First-principles data

Au (space group Fm-3m, no. 225), coherent twin boundary on (111), normal strain of +3% across the plane (positive = tensile), σ_⊥ held at the resulting value and its work included by PBEsol on r2SCAN geometries (remark: not checked against measurements) => planar fault energy 8.1 mJ/m²
Al (space group Fm-3m), intrinsic stacking fault on (111) by LDA on r2SCAN geometries => planar fault energy 135 mJ/m²